| Crystal | Symmetry | Case | Method | Remark | Result | measured |
|---|---|---|---|---|---|---|
| Bi1 Sb1 Te3 | - | neutral Bi-on-Te antisite (next to 3 Bi and 3 Sb) in a sheet, supercell of 20 atoms | SCAN | - | WF 5.2 eV | - |
| InGa2PAs2 | P3m1 | Si substituting for Ga (next to 1 As and 3 P), 25% Si | DFT-PBE | doubtful | total magnetization of the cell 0.102 μ_B; largest local magnetic moment (spin contribution) 0.029 μ_B | - |
| MgSiO3 | R3c | - | PBEsol+D3(BJ) | - | calculated min. direct gap 5.521 eV | MgSiO3 (enstatite, Pbca): band gap 8.8 eV (300 K, normal-incidence specular reflectance) |
| Cd1 Mg2 S1 Se2 | Cmc21 | - | DFT (r2SCAN) | - | average distance between Mg and its 4 nearest neighbours 2.537 angstrom | - |
| Hf3 S1 Se5 | R3 | atomically thin sheet, N = 2 layers | HSE06@PBE | - | calculated min. direct gap 2.210 eV | - |
| Al3 Si1 Sn1 Y2 | Cm | - | DFT-PBEsol | - | density of electronic states g(E) within roughly 0.2 eV on either side of the Fermi level 0.300 states/eV per atom; G_VRH 54.99 GPa; Young's modulus E in the Hill approximation 134.6 GPa | - |
| Sb4 Se3 Te3 | Cm | - | SevenNet-l3i5+D3(BJ) (machine-learned potential) | - | volume 29 Å³/atom | - |
| B19 TiPt | Pmma | (100) surface, 13.7 Å film | DFT (r2SCAN) | - | calculated band-gap energy 0.0 eV | - |
| Na3LiBr4 | P-43m | - | DFT-PBE | - | calculated band-gap energy 4.3 eV | - |
| delta-MoN | P63mc | In atom occupying a Mo lattice site (site 1 of 2), 1 of 16 replaced | DFT-PBEsol | - | density of electronic states g(E) within roughly 0.4 eV on either side of the Fermi level 0.408 states/eV per atom | - |
| PdAu2 | I4/mmm | - | DFT-PBE | - | length of lattice vector a 2.950 angstrom; lattice parameter c 11.86 angstrom; density 16.10 g/cm³; average nearest-neighbor distance 2.840 angstrom; shortest nearest-neighbor distance 2.840 angstrom | - |
| S2 Se2 Ta1 W1 | P-6m2 | neutral S-on-W antisite, supercell of 24 atoms | rev-vdW-DF2 | - | density of electronic states g(E) within roughly 0.4 eV on either side of the Fermi level 0.470 states/eV per atom | - |